Compound & Space group & System & Method & Remark & Result \\
\hline
quartz (silicon(IV) oxide) & #154 & Cr diffusing interstitially, path: the lowest for long-range travel along one line, charge 0 & HSE06 hybrid DFT & not checked against measurements & Em 1.03 eV \\
NiZr2P & #11 & r2SCAN structure, axes b < a < c & HSE06 hybrid DFT & - & resistivity scaling figure of merit ρλ (constant-λ approximation, from orientation-averaged σ) 21.4 ×10⁻¹⁶ Ω m² \\
reduced-density amorphous InGaZnO4 (ρ = 4.75 g cm⁻³) & - & Ga atom (with a share of the trapped electrons; neighbours O at 1.88, 1.89 and 2.04 Å; nearest metal Zn at 2.87 Å; 1.6 Å from the defect) at an O vacancy (charge 0; the missing O was bonded to 1 In, 2 Ga and 1 Zn; nearest metals Ga at 1.6 Å, In at 2.1 Å, Ga at 2.2 Å, Zn at 2.5 Å and Ga at 2.9 Å) & r2SCAN meta-GGA & such values missed their lab check; a learned potential made the glass; the sign means little, as η is near 1 & ⁷¹Ga QCC (C_Q) 23.2 MHz; η (EFG) 0.95 \\
decomposition of adsorbed CCC to adsorbed C2 and adsorbed atomic carbon on Si-terminated NbSi2(10-12) & - & - & rev-vdW-DF2 & the saddle has no imaginary mode on a rigid slab; the barrier may be too low, as DFT didn't follow the whole path & breaking C–C bond length in the transition state 2.49 Å; q_Bader(ads) at the TS -4.13 e; ZPVE correction to the forward barrier height -0.06 eV \\
Al(N(CH3)2)3Br* → Al(N(CH3)2)2Br* + N(CH3)2* on the Al-terminated Al3Ta(110) surface & - & - & rev-vdW-DF2 & the barrier may be too low, as DFT didn't follow the whole path & Al-N separation at the saddle point for the dissociating bond 2.96 Å; imaginary frequency of the transition state (magnitude, rigid slab) 26 cm⁻¹; q_Bader(ads) at the TS -1.66 e; ZPVE correction to the forward barrier height -0.06 eV \\
parallel bilayer of SnS2 on GaSe with its upper layer shifted 1/6 of the cell's long diagonal from AbbA AbC stacking & - & sites lettered from the bottom, anions in capitals, strained to a common lattice, AbbA BcA is at 1/3 & r²SCAN+rVV10 & not checked against measurements & E − E(AbbA BcA) 45.94 meV per unit cell; perpendicular distance between facing atomic planes of neighbouring layers 3.569 Å; potential step ΔV (upper minus lower vacuum) -34.8 mV \\
wurtzite ZnO with uncompensated vacancies on 6.25% of the O sites & - & stress-free, Zn48O45 cell & HSE06 hybrid DFT & the same calculation in r2SCAN+rVV10 missed its lab check & ε∞ perpendicular to c 4.10; ε∞ parallel to c 4.17 \\
attack of F⁻ in water that cleaves the Si–N bond at the SiF-NH corner of a Si4(NH)6 cage (a model of silicon nitride with the other corners H-capped) & - & 3 further explicit waters, etchant at 1 mol/L, associative path & PBE0-D3(BJ)/SMD//B3LYP-D4 & this method missed its lab check; ωB97M-V's Si-N barriers are far below those from measured etch rates & Gibbs free energy of activation ΔG‡ at 25 °C for the greatest climb from the reactants or any previously reached minimum 58.8 kJ/mol; log10 of the Eyring rate constant per bond (s⁻¹) at 25 °C and 1 M etchant 2.5 \\
α-AlF3 (01-12) surface with one additional AlF3 unit on it & - & reaction Al* + 3 F* + 3 Ga(NMe2)3(g) → Al(NMe2)3(g) + 3 GaF(NMe2)2(g) at the added Al atom (originally bonded to 5 F), 1.92 nm² cell & rev-vdW-DF2//r²SCAN+rVV10 & r2SCAN+rVV10 missed its lab check on which materials etch & overall reaction energy per atom removed 3.80 eV \\
Si(OEt)4 adsorbed on 4H-SiC(0001), with one H on each top Si atom & - & coverage 0.64 per nm², intact & RPBE-D3//r²SCAN+rVV10 & not checked against measurements & adsorption energy (negative if bound) -0.60 eV \\
Mo(110) with a terrace Br coverage of 0.9 nm⁻² & - & etch step *Mo + *Br → MoBr(g) (the Mo is an adatom, and takes Br from the terrace), 1.12 nm² cell & RPBE//r²SCAN+rVV10 & not checked against measurements; the open-shell product is less sure & energy change of reaction through to fully separated products 4.84 eV; desorption energy of the product molecule 4.38 eV \\
amorphous phase of In-Ga-Zn-O with 1:3:6 cation stoichiometry & - & O atom (bonded to 1 In and 3 Zn; 3.98 Å from the defect) at interstitial H (charge -1; as a hydroxyl; nearest metals Zn at 2.4 Å, Ga at 2.4 Å, Zn at 2.6 Å, Ga at 2.9 Å and Zn at 3.2 Å) & r2SCAN meta-GGA & such values missed their lab check; a learned potential made the glass; it may ionize in a larger cell; metals trap two of the electrons, and in HSE06 such forms are almost never as stable as charge +1 & ¹⁷O quadrupolar coupling constant C_Q -1.86 MHz; η (EFG) 0.85 \\